Computed values

r²SCAN predicts that an O atom (bonded to 3 In and 1 Ga; 2.82 Å from the defect) at interstitial H (charge -1; as H on metal; nearest metals Zn at 1.8 Å, In at 1.8 Å, Zn at 3.0 Å, Ga at 3.0 Å and In at 3.0 Å) in amorphous In-Ga-Zn oxide (In:Ga:Zn = 2:1:2) (remark: not checked against measurements; a learned potential made the glass; usually not the lowest form at this charge; includes a lasting rearrangement of the glass; without the cell's charged background, about 0.2 eV higher per unit of positive charge; with the core hole its sign may differ) has a ΔEB(O 1s, initial state) with respect to the pristine-film O average of 0.15 eV and an O 1s binding energy shift without final-state effects, relative to the same atom in the absence of the defect of 0.02 eV. r²SCAN gives an O atom (bonded to 4 In; 2.74 Å from the defect) at an O vacancy holding two H (charge +2; as one H on metal and a hydroxyl; the missing O was bonded to 4 In; nearest metals In at 2.1 Å, In at 2.2 Å, In at 2.3 Å, In at 2.7 Å and In at 3.6 Å) in amorphous In-Ga-Zn oxide (In:Ga:Zn = 4:1:1) (remark: not checked against measurements; a learned potential made the glass; includes a lasting rearrangement of the glass; without the cell's charged background, about 0.2 eV higher per unit of positive charge; with the core hole its sign may differ) a ΔEB(O 1s, initial state) with respect to the pristine-film O average of 0.66 eV and an O 1s binding energy shift without final-state effects, relative to the same atom in the absence of the defect of -0.05 eV.